DFT results

When Ni(NO) on Al-terminated NiAl(100) is calculated with rev-vdW-DF2 (remark: some starts fell apart, so it may be short-lived), the net Bader charge on the adsorbate is -1.90 e, the work function change on adsorption (one adsorbate per 1.0 nm²) is 0.44 eV and the highest harmonic wavenumber of the adsorbate is 1777 cm-1.
We ran DFT (PBEsol) on the band of the torsion of OH bonded to Si (one mode per cell) at the reacting site before the step O-Hf(C5H5)2Cl* + H2O → O-Hf(C5H5)2(OH)* + HCl (earlier: HfCp2Cl2 binds at O-H and loses Cl as HCl) on α-cristobalite SiO2(101) slab bearing 4.9 single silanols (≡Si-OH) per square nanometer of surface (in-plane cell area of 1.6 nm²) (remark: not checked against measurements; less sure, as it couples to atoms that were held) and found that its infrared intensity (per cell, field normal to the surface) is 2.5 km/mol.
We ran RPBE//rev-vdW-DF2 on CH3 adsorbed on Rh(211) precovered with 7.5 CH3 per nm² (1.07 nm² cell) (remark: the same calculation in rev-vdW-DF2 missed its lab check on clean surfaces) and found that its adsorption energy (negative if bound) is -0.40 eV and its change in adsorption energy from the clean surface (positive if weaker) is 1.49 eV.
When Hg(Ga) in β-Ga2O3 in C2/m (charge +1, spin 1, on the Ga site with 6 O at a mean 2.00 Å, about Cs symmetry) is calculated with PBEsol on HSE06 geometries, the net spin on all the Ga atoms is 0.01 electrons, the net spin on all the Hg atoms is 0.41 electrons and the net spin on all the O atoms is 1.58 electrons.
When Co3 cluster adsorbed on monolayer MoTe2 (lowest-energy structure lying parallel to the surface) is calculated with r2SCAN+rVV10 (remark: the program warned about an electronic state; the flat form isn't level), the shortest Co-Co distance within the cluster is 2.32 Å, the shortest distance to a surface Te atom is 2.40 Å, the net Bader charge on the cluster is 0.30 e, the net Hirshfeld spin moment on the cluster is 5.0 μB and the adhesion energy against the free cluster frozen in this shape (positive if bound) is 3.53 eV.
When Ti at a Hf site in the (011) twin boundary of the monoclinic HfO2 polymorph (charge number 0, interfacial solute concentration of one atom per 1.13 nm^2) is calculated with HSE06 hybrid DFT (remark: not checked against measurements; the cut leaves faces that lie above the crystal's plain ones), the Rice-Wang change in the work of separation per solute atom (negative if embrittling) (solute at its most stable site on either fracture surface) is -0.44 eV.
We ran r2SCAN meta-GGA on an O atom (bonded to 1 In and 2 Ga; 2.60 Å from the defect) at an O vacancy (charge 0; the missing O was bonded to 3 Ga; nearest metals Ga at 1.5 Å, Ga at 1.5 Å, Ga at 3.4 Å, Ga at 3.7 Å and Ga at 3.7 Å) in a-InGaO (In:Ga = 1:5) (remark: such values missed their lab check; a learned potential made the glass; includes a lasting rearrangement of the glass) and found that its quadrupole coupling C_Q of ¹⁷O is 5.01 MHz and its field-gradient asymmetry η is 0.65.
When one impact of a neutral 50 eV Ar atom on clean Si(100)-p(2×2) with buckled dimers (incident at 75° from the normal, on a line that passes 1.56 Å from Si at the top and 1.55 Å from Si 0.7 Å below the top, slab at 0 K) is calculated with r2SCAN+rVV10 on r2SCAN geometries (remark: not checked against measurements; one trajectory, not a mean; too near zero to tell its sign), the lasting energy change (of the relaxed slab and whatever left it, at rest, over the untouched slab and the free projectile) is 0.18 eV.